1. orthorhombic NaLiAg₂O₂ (Ibam): HSE calculated Eg^dir 2.55 eV
2. tetragonal ZnAu₂SiSe₄ (I4̄): r²SCAN+rVV10 electron effective mass for density of states calculations 0.06 m₀, minimum directional electron effective mass 0.06 m₀, electron effective mass in the heaviest direction 0.07 m₀, interband spacing to the next-higher band at the electron band edge 2.02 eV, hole DOS mass 1.37 m₀, effective hole mass mh* along the direction of smallest mass 0.52 m₀
3. rhombohedral LiCdO (R3̄m): a calculation of effective masses (r²SCAN on HSE06's structure, without spin-orbit coupling) effective hole mass mh* along the direction of smallest mass 0.31 m₀, effective hole mass mh* along the direction of largest mass 41.29 m₀, separation ΔE between the top valence band and the next lower band at the hole band edge 1.43 eV, minimum energy separation to the next conduction band for states near the CBM 2.27 eV, minimum splitting between the top two valence bands near the VBM 1.24 eV, splitting between the spin-up and spin-down conduction band minima 0.00 eV
4. tetragonal CeTh₂O₄S₂ (I4/mmm): r²SCAN E_form -3.5 eV atom⁻¹
5. LuPt2Al2 (I4/mmm), compare: unasked: BEEF-vdW formation energy calculated with the BEEF-vdW functional -1.035 eV atom⁻¹, formation energy uncertainty from the BEEF-vdW ensemble 0.175 eV atom⁻¹
6. RbAg(IO3)4 (C2): r²SCAN net spin moment 0.0 μ_B/atom
7. monoclinic ICl (P2₁/c): phonons at Γ and the response to a field (r²SCAN+rVV10) AMSET input static dielectric constant ε0 8.8, effective energy of the polar optical phonons 22 meV
8. monoclinic Be(N₃)Cl (P2₁/m): r²SCAN high-frequency relative permittivity 2.93
9. tetragonal ScBeC (P4/nmm): r²SCAN D_calc 3.22 g/cm^3, energy relative to the most stable decomposition products 152 meV per atom, cohesion energy 5.54 eV atom⁻¹, N(EF) 0.30 per eV per atom
10. monoclinic LiCa₂BiSe₄ (Pm): HSE calculated Eg^dir 2.15 eV
11. orthorhombic CaTe₂Br (Cmcm): derived from a sum over the Fermi surface (r²SCAN on LDA's structure, without spin-orbit coupling) plasma frequency spread Δωp (max − min) 8.10 eV
12. monoclinic CsHBr₂ (C2/m): HSE calculated electronic band gap 5.5 eV
13. tetragonal AlAsO₄ (I4₁md): r²SCAN D_calc 5.12 g/cm^3, energy relative to the most stable decomposition products 22 meV per atom, cohesion energy 5.12 eV atom⁻¹ [experimental value: AlAsO4 (alarsite, P3121): density 3.32 g/cm³]
14. orthorhombic YSiC (Cmcm): a learned potential, which relaxed it where DFT didn't equilibrium volume predicted by a machine-learned interatomic potential 16.16 Å3/atom, formation energy of the structure optimised solely with a machine-learnt potential -0.436 eV atom⁻¹, ML-potential energy above competing phases at the potential's own optimised structure 182 meV per atom
15. orthorhombic NaAlSeS (Pna2₁): DD-r²SCANH with spin-orbit coupling difference between the lowest direct and fundamental band gaps (E_dir − Eg) in DD-r2SCANH 0.08 eV
16. K4ZnP2 (R-3m): r²SCAN net spin moment 0.0 μ_B/atom
17. tetragonal Hg₂Cd (I4/mmm): r²SCAN atomic volume 24 Å3/atom
18. orthorhombic ScAlGe (Cmcm): GGA-PBEsol atomic volume 18 Å3/atom
19. tetragonal CdTiS₃ (I4̄2d): r²SCAN with independent particles and HSE06's gap, where absorption reaches 1 per μm (remark: by direct transitions alone, 0.25 eV above the indirect gap) optical absorption edge taken at α = 1 μm⁻¹ 2.82 eV
20. trigonal Rb₂BiS₂F (P3̄m1): PBE0 bandgap calculated with the PBE0 hybrid functional 2.85 eV
21. monoclinic (NF₃)(BrF₅) (Cm): the Bethe-Salpeter equation for an X-ray absorption spectrum (on r²SCAN's bands) X-ray absorption cross section at the first maximum of the nitrogen K edge from the Bethe–Salpeter equation 24.861 Mb
22. Na3AlF6 (R-3), no spin: r²SCAN E_form -3.4 eV atom⁻¹ [experimental value: Na3AlF6 (P21/c): formation enthalpy -3301.2 kJ/mol, or -3.4215 eV/atom]
23. rhombohedral La₂SiTe (R3̄m): r²SCAN+rVV10 net spin moment 0.0 μ_B/atom
24. rhombohedral Sr₂PtGa (R3m): r²SCAN atomic volume 34 Å3/atom